Within PBEsol, CsKCa2Sb2 in No. 99 is found to have a calculated energy band gap of 1.4 eV.
Within revTPSS, SrAu2 in No. 227 (on the lattice of SrPd2) is found to have a calculated energy band gap of 0.0 eV.